When PtPbH$_6$ (R-3m) is calculated with RPA@r2SCAN, the enthalpy of formation is 0.11 eV atom⁻¹.
When BaPbPCl (R3m) is calculated with r2SCANh, the calculated minimum direct energy gap is 2.041 eV.
We ran r2SCAN+rVV10 on Ru4Co2PtNi (Amm2) and found that its near-Fermi-level density of states (DOS, window half-width ≈ 0.2 eV) is 0.975 states/eV per atom, its spin polarisation near the Fermi level is 13.25 % and its largest single-site spin moment (m$_{max}$) is 1.868 μ_B.
When TiFe$_3$Tl$_2$ (P4/mmm) is calculated with HSE06 (remark: doubtful), the magnetic moment is 1.18 μB per atom.